Computed values

* zirconium(IV) oxide (100) (space group No. 29), t$_{film}$ = 10.6 Å: PBE0@PBE electron affinity (EA) 2.32 eV [observed: ZrO2 (phase not stated): electron affinity = 2.5 eV]
* 4H-carborundum (space group No. 186), P substituting for C (site 1 of 2), 1-in-16 doping, with -1.6% equibiaxial strain parallel to (0001): DFT (LDA) calculated largest spacing between adjacent energy levels near the Fermi level 0.738 eV, calculated electronic gap between occupied and empty levels 0.000 eV [observed: undoped SiC (4H, P63mc): band gap = 3.2 eV (300 K)]